Computed values

## LaWN3 [P2_1/m, monoclinic]
DFT (r2SCAN) results
VRH shear modulus G: 45.13 GPa
isotropic Young's modulus in the Voigt–Reuss–Hill (VRH) scheme: 118.1 GPa
νH: 0.309
longitudinal sound velocity vl (polycrystalline): 4.756 km s⁻¹
polycrystalline transverse sound velocity: 2.502 km s⁻¹

## BaMgTl2Cl6 [R-3, rhombohedral], on the lattice of SrMgTl2Cl6
DFT (LDA) results
theoretical direct band gap: 3.486 eV